Computed values

compound, symmetry, functional, remark, energy of mixing from In2CO and Al2CO in the P3m1 structure [meV/atom]
trigonal AlIn3C2O2, P3m1, DFT-PBEsol, doubtful: the cell and its end members may not have kept one structure, 129.1